Simulation summary

Within PW91, the (110) orthorhombic NbTiGe₄ surface [F222, orthorhombic] (t_film = 8.6 Å) (remark: doubtful: it includes the strain energy of another functional's geometry) is found to have a surface energy per unit area of 1.65 J/m2.
Within GGA-PBEsol, the (100) monoclinic Ni₆Pt surface [C2/m, monoclinic] (t_film = 14.9 Å) (remark: doubtful: it includes the strain energy of another functional's geometry) is found to have a surface energy per unit area of 2.71 J/m2.
the (010) monoclinic Cr₂Nb₂CN surface [P2₁/m, monoclinic] (t_film = 4.6 Å) was studied in r²SCAN+rVV10 (remark: doubtful: it includes the strain energy of another functional's geometry), where its surface energy per unit area equals 3.12 J/m2.
Within SevenNet-0 (machine-learned potential), the (010) surface of CrAs [Pnma] (5.4 Å film) is found to have a surface energy per unit area of 1.19 J/m2.